{"formula": "Se₅Sn₂Sr₄Te", "sg": "C2/m, monoclinic", "xc": "r2SCAN meta-GGA", "theoretical smallest direct gap [eV]": 1.581}
{"formula": "2H-SnS2", "sg": "P-3m1", "case": "at 4.5 GPa", "xc": "N12-SX", "theoretical smallest direct gap [eV]": 2.964, "lab value": "SnS2 (CdI2 type, P-3m1) at ambient pressure: smallest direct gap 2.88 eV (single crystal, forbidden direct transitions, optical absorption)"}